DD-PBE0 predicts that F_O in a-InGaZnO4 (cooling rate 270 K/ps) (where the removed O had bonds to Ga (1.83 Å), Zn (2.02 Å) and In (2.14 and 2.21 Å)) (remark: a learned potential made the glass; not checked against measurements; one site in one model) has a reaction energy for filling the oxygen vacancy with ½F2 (charge state 0 → +1, Fermi level at the CBM, negative if favorable) of -3.77 eV and a reaction energy for filling the oxygen vacancy with ½F2 (charge state +2 → +1, Fermi level at the CBM, negative if favorable) of -5.00 eV.